Calculated properties

[r2SCAN+rVV10] clean strained-Si (001) surface (2×1, +1.5% in-plane strain), reaction SiH2Cl2(g) → SiHCl2* + H* (dissociative adsorption) at the two atoms of one dimer (bare Si and bare Si), surface cell area 2.44 nm²: TS distance between the two Si atoms that become bonded = 2.88 Å, d(H–Si) at the TS (bond formed) = 1.67 Å, transition-state interatomic distance of the Si–H bond broken in the reaction = 1.62 Å, lower-bound estimate of the transition structure's imaginary frequency = 84 cm⁻¹